Task: estimate the PBEsol on r2SCAN geometries result for sodium diffusion by exchange with a vacancy in NiAl (nickel monoaluminide) in Pm-3m, cubic (Ni-site substitutional–vacancy pair, vacancy also on the Ni site) (remark: the same calculation in r2SCAN missed its lab check; an upper bound).
Answer: activation energy of diffusion at a fixed vacancy concentration 2.63 eV

Task: estimate the r2SCAN on r2SCAN+rVV10 geometries result for the reaction B-N + NH3 → B-NH2 + H-N of one molecule with one B-N bond in amorphous SiBCN network in which 8% of the atoms are hydrogen (simulation cell Si28B24N54C8H10) (at one 1.46 Å bond selected for its low-energy transition state, attacked B coordinated to 1 N and 2 C, leaving N to 1 B and 2 Si at 98° and 130° to that bond) (remark: not checked against measurements; the glass is a bond-switching model; this glass's gap and easiest reactions may be those of defects).
Answer: energy of the molecule beside the bond before it reacts (relative to the free gas and the empty glass) -1.03 eV